HSE06 gives a (101) slab of Ba2Ag (I4/mmm, no. 139) (d_slab = 11.7 Å) a calculated E_gap of 0.00 eV.
GGA-PBEsol predicts that Nb-site Sn (Sn_{Nb}) (6-fold site) in hexagonal perovskite Ba5Nb4O15 (1 out of 4) has a substitution energy E_sub of 6.04 eV.
SevenNet-0 (machine-learned potential) predicts that a neutral Zn vacancy in Zr3AgZn2 (P4/mmm) (24-atom cell, from the pure elements) (remark: doubtful: it relaxed to a cell whose proportions differ from the given one's by over 8%) has a formation energy E_f of 1.61 eV.
LDA predicts that a (110) slab of CaAuZn3 (Cmcm, no. 63) (d_slab = 10.2 Å) has a work function of 3.61 eV.
AM05 gives Cu2Al2STe3 (C2) a calculated largest E_g near the Fermi energy of 1.044 eV and a calculated electronic gap between occupied and empty levels of 1.044 eV.
GGA-PBEsol predicts that the (101) surface of Pt4NiAg (P4/mmm) (8.0 Å film) has a surface formation energy of 2.10 J/m2.
PET-MAD-S 1.6 (machine-learned potential) gives NiAs-type nickel polonide a G_H of 32.24 GPa, a Hill-averaged Young's modulus of 86.58 GPa, a C11 of 137.2 GPa, a C12 of 67.35 GPa, a C13 of 75.30 GPa and a C33 of 115.5 GPa.
GGA-PBEsol predicts that FePd3Cu (Cmcm, no. 63) has a formation enthalpy of -0.10 eV atom⁻¹.
HISS+SOC gives the (010) surface of HgZn4S3Se2 (Imm2) (7.9 Å film) a calculated E_gap of 2.88 eV.
HSE06 gives Sn-site Bi (Bi_{Sn}) (site 6 of 7) in Sn7Ge2Si5 (Imm2, no. 44) (1 out of 14) (remark: doubtful: it includes the strain energy of another functional's geometry) a substitution energy E_sub of 0.96 eV.
GGA-PBEsol predicts that NbMnIrAl (F-43m, no. 216) (remark: without LO-TO splitting) has a highest Γ-point phonon frequency of 317 cm-1.
HSE06 predicts that Co-site Zn (Zn_{Co}) in ScCoSn4 (Fmmm, no. 69) (1 out of 4) has an electronic density of states near the Fermi level (within about 0.4 eV) of 0.451 states/eV per atom.
GGA-PBEsol gives Ba4Ca4ZnCd3 (Cm) a cell volume per atom of 39.0 Å^3/atom.
r2SCAN-L predicts that a neutral Sn vacancy in Zr6PdSn2 (P31m) (27-atom cell) has an electronic density of states near the Fermi level (within about 0.4 eV) of 1.066 states/eV per atom.
HISS gives Zr-site Hf (Hf_{Zr}) in ZrNiGa (P-62m, no. 189) (1 out of 9) an electronic density of states near the Fermi level (within about 0.4 eV) of 0.278 states/eV per atom.
PET-MAD-S 1.6 (machine-learned potential) gives a (010) slab of Pt3In2Sb (Cmcm, no. 63) (d_slab = 7.1 Å) a surface formation energy of 0.97 J/m2.
GGA-PBEsol predicts that FePtNi4 (P2/m, no. 10) has a magnetic moment per atom of 0.99 μB per atom.
PET-OMat-S (machine-learned potential) predicts that V3B3C (Cmcm, no. 63) has a cell volume per atom of 8.6 Å^3/atom.
r2SCAN+SOC predicts that a neutral Ag-on-Pt antisite (Ag_{Pt}) (next to 5 Ag and 7 Pt) in Pt7Ag5 (P2/m, no. 10) (Pt-rich environment, 24 atoms per supercell) (remark: doubtful: it includes the strain energy of another functional's geometry) has a formation energy E_f of -0.18 eV.
SG4 predicts that a neutral Ba-on-Ca antisite (Ba_{Ca}) in ordered Ba0.5Sr0.25Ca0.25 (F-43m, no. 216) (supercell of 32 atoms) has an electronic density of states near the Fermi level (within about 0.4 eV) of 1.397 states/eV per atom.
r²SCAN gives a thin (010)-oriented layer of La2OS2 (film thickness ~8 Å, plane indexed on the ordered lattice, Te replacing the outermost S atoms) a valence band maximum below the vacuum level of 4.40 eV.
HSE06 gives a neutral Si-on-Co antisite (Si_{Co}) in ThCr2Si2-type SrCo2Si2 (supercell of 25 atoms) an electronic density of states near the Fermi level (within about 0.4 eV) of 0.308 states/eV per atom.
r²SCAN predicts that Ni-site In (In_{Ni}) in awaruite (Ni3Fe) (1 out of 24) (remark: doubtful) has a net magnetic moment of the simulation cell (spin only) of 40.58 μ_B.
SCAN gives a (11-20) slab of ordered MgSe0.5Te0.5 (R-3m, no. 166) (d_slab = 12.1 Å) (remark: doubtful: it includes the strain energy of another functional's geometry) a surface formation energy of 0.59 J/m2.
GGA-PBEsol gives Na3AuO2 (P42/mnm, no. 136) a calculated largest E_g near the Fermi energy of 1.800 eV and a calculated electronic gap between occupied and empty levels of 1.800 eV.
PET-OMat-S (machine-learned potential) gives a (001) slab of Cr2Hf2C3 (C2/m, no. 12) (d_slab = 9.7 Å) a surface formation energy of 2.11 J/m2.
MEAM (force field) predicts that a (11-20) slab of MnCo3 (P-6m2, no. 187) (d_slab = 3.7 Å) has a surface formation energy of 1.93 J/m2.
r²SCAN gives Hg-site Au (Au_{Hg}) in ordered Hg0.25Zn0.75O (Pmn21, no. 31) (1 out of 4) a calculated electronic gap between occupied and empty levels of 0.086 eV.
HSE06 predicts that a (0001) film of Mg2CuAl (about 13 Å thick (on the ordered crystal's own axes), with Cd for the outermost Mg) has a calculated E_gap of 0.00 eV.
MS-PBEl gives a neutral Cu-on-Al antisite (Cu_{Al}) in IrCuAl2 (Fm-3m, no. 225) (32-atom cell, μ_i = μ_i(pure element)) (remark: doubtful: it includes the strain energy of another functional's geometry) a formation energy E_f of 1.03 eV.
r²SCAN predicts that Li10Ga2SeS7 (Cm) (close pair) has a calculated largest E_g near the Fermi energy of 3.253 eV and a calculated electronic gap between occupied and empty levels of 3.253 eV.
optPBE-vdW gives a (010) slab of Co2PtNi3 (Amm2, no. 38) (d_slab = 6.4 Å) a magnetic moment per atom of 1.03 μB per atom.